| compound | symmetry | theory | remark | formation energy [eV/atom] |
|---|---|---|---|---|
| Ga4SnSe8 | R3m | r2SCAN-L | doubtful: it includes the strain energy of another functional's geometry | -0.48 |
| AuZn5 | P4/mmm | PBEsol | - | -0.03 |
| Na2H4InO4Br | P4/nmm | GAM | - | -1.26 |
| Y2Pt2O5 | P4_2/m | PBEsol | - | -2.21 |
| NbVO4 | Pmn2_1 | r2SCAN | - | -2.70 |
| Sc2CuIn3 | P3m1 | N12 | - | -0.31 |
| HgBiSb | C2/m | HSE06 | doubtful: it includes the strain energy of another functional's geometry | 0.06 |
| Y4SiGeTe2 | Cmmm | SCAN | doubtful: it includes the strain energy of another functional's geometry | -1.21 |
| double perovskite Cs2CuSbCl6 | - | PBEsol | - | -1.34 |
| Cu3SF8 | C222 | r2SCAN | - | -1.35 |
| AgCo4Ni3 | P3m1 | PBEsol | - | 0.13 |
| ZrRuOsAl | F-43m | RPA@PBEsol | doubtful: it includes the strain energy of another functional's geometry | -0.54 |
| ordered MgTe0.375Se0.625 | Cm | SOGGA | doubtful: it includes the strain energy of another functional's geometry | -0.91 |
| Sc3S4 | I-43d | r2SCAN | doubtful: it includes the strain energy of another functional's geometry | -2.00 |
| RuTeCl | P1 | rev-vdW-DF2 | - | -0.25 |
| TaPdNi2 | P4/mmm | PBEsol | - | -0.24 |
| ordered Nb2In0.5Al0.5C | P-6m2 | PBEsol | - | -0.55 |
| CoIrPt2Cu2 | C2/m | r2SCAN | doubtful: it includes the strain energy of another functional's geometry | -0.03 |
| WTiSi3C5 | P3m1 | PET-OMat-S (machine-learned potential) | - | 0.04 |
| Hf3Te2Se | R32 | PBEsol | - | -0.89 |
| SrRhO6Br | P312 | MS2 | - | -1.00 |
| Al2GaP2As | Imm2 | PBEsol | - | -0.47 |
| Li3NpSe4 | Fmmm | r2SCAN | - | -1.36 |
| Sc2Co3Sn2 | R3m | PBEsol | - | -0.50 |